DFT results

uncharged 180° domain wall in an NbOI2-type monolayer of NbOClBr (Cl above, Br below), started between two pairs of chains, two walls per 2 cells
functional: LDA
remark: not checked against measurements; the wall may be at a saddle, and functionals differ widely
domain wall energy (negative if stripe domains are favored): 0.02 meV/Å
maximum polar displacement between domain walls normalized to the single-domain value: 0.92

uncharged 180° DW, SnS-type monolayer SnGeTe2, top Ge+Te, bottom Sn+Te, started between two rows, two walls per 10 cells
functional: PBEsol
remark: not checked against measurements; the wall may be at a saddle, and functionals differ widely
domain wall energy (negative if stripe domains are favored): 20.07 meV/Å
wall width (steepest-slope definition, between rows): 10.1 angstrom
maximum polar displacement between domain walls normalized to the single-domain value: 0.95